First-principles data

Formula & Symmetry & Case & experimental value & Method & Remark & Result \\
\hline
Sc2RuAl3 & P63/mmc & - & - & r2SCAN meta-GGA & - & unit-cell parameter a 5.276 Å; unit-cell edge length c 8.537 Å; density 4.389 g/cm3; average nearest-neighbour interatomic distance 2.748 Å; minimum atomic pair distance r$_{min}$ 2.607 Å \\
Zr$_3$TiWSi$_3$ & P-6c2 & scandium atom occupying a zirconium lattice site, 1 in 12 & - & r2SCAN meta-GGA & - & unit-cell parameter a 7.755 Å; unit-cell edge length c 5.285 Å; average bond length at the dopant site (15 nearest neighbors) 3.111 Å; change in average atomic volume -0.027 % \\
SrCu$_2$O$_2$ & I4$_1$/amd & - & a = 5.48 Å (single crystal, X-ray diffraction) & HSE06 hybrid DFT & - & unit-cell parameter a 5.499 Å; unit-cell edge length c 9.790 Å \\
YNi3AuB & P-31m & - & - & r2SCAN meta-GGA & - & unit-cell parameter a 5.120 Å; unit-cell edge length c 7.125 Å \\
Ti$_2$Ir$_2$Au & P4/mbm & - & - & r2SCAN meta-GGA & - & unit-cell parameter a 7.363 Å; unit-cell edge length c 2.933 Å \\
Ba$_2$AuP & R3m & sulfur atom occupying a phosphorus lattice site, 1 in 7 & - & r2SCAN meta-GGA & - & unit-cell parameter a 4.608 Å; unit-cell edge length c 23.86 Å; average bond length at the dopant site (6 nearest neighbors) 3.195 Å; change in average atomic volume -0.894 % \\
Mo$_2$RhCo$_5$ & Amm2 & tantalum atom occupying a molybdenum lattice site (site 1 of 2), 1 in 8 & - & DFT (PBEsol) & - & unit-cell parameter a 4.091 Å; b 5.159 Å; unit-cell edge length c 8.837 Å; average bond length at the dopant site (12 nearest neighbors) 2.581 Å; change in average atomic volume 0.487 % \\
SrIr$_2$O$_6$ & P-31m & platinum atom occupying an iridium lattice site, 1 in 6 & - & r2SCAN meta-GGA & doubtful & unit-cell parameter a 5.298 Å; unit-cell edge length c 5.231 Å; average bond length at the dopant site (6 nearest neighbors) 2.002 Å; change in average atomic volume 0.319 % \\